Computed values

Calculations on TiMo2Al [F-43m] with PBEsol yield a calculated VBM–CBM gap of 0.0 eV.
With vdW-DF2, we obtain for a neutral Pd vacancy (12-fold site) in HfPd5Zn [P4/mmm] (28-atom cell, from the pure elements) (remark: doubtful: it includes the strain energy of another functional's geometry) an energy of formation of 0.6 eV.